Q: What does MACE-MPA-0 (machine-learned potential) give for InBiO4 (space group P2/c) (remark: without LO-TO splitting)?
A: The ω_max(Γ) is 577 cm-1.

Task: estimate the MACE-MPA-0 (machine-learned potential) result for Sc2IrCu (space group Fm-3m) ((110) biaxial strain, ε = +2.4%) (remark: without LO-TO splitting).
Answer: ω_max(Γ) 209 cm-1

Q: What does PET-OMAD-S (machine-learned potential) give for Cu3TaSe2Te2 (space group Cmm2)?
A: The arithmetic mean of the Voigt and Reuss shear moduli is 22.04 GPa, the E_Hill is 54.93 GPa, the Poisson's ratio from the Hill-averaged bulk and shear moduli is 0.246, the longitudinal wave velocity of the polycrystalline aggregate is 3.077 km s⁻¹, the transverse elastic wave velocity in the polycrystal is 1.785 km s⁻¹ and the Debye temperature from elastic wave velocities is 205.8 K.

Q: What does rev-vdW-DF2 give for ScAu2Sn (space group I4/mmm)?
A: The density of states within about 0.2 eV of the Fermi energy is 0.364 states/eV per atom and the average Fermi velocity is 8.808 10⁵ m/s.

Q: What does HSE give for RbNa2AuO2 (space group Pnnm)?
A: The formation energy per atom is -1.04 eV atom⁻¹.

Task: estimate the GGA-PBEsol result for Cd5Hg3S8 (space group P3m1).
Answer: mean atomic volume 25.0 Å³/atom

Q: What does r²SCAN give for V2W2C3 (space group Imm2)?
A: The calculated band gap is 0.00 eV.

Task: estimate the PET-OMAD-S+D3(BJ) (machine-learned potential) result for KIrS2 (space group R3m) (remark: without LO-TO splitting).
Answer: ω_max(Γ) 355 cm-1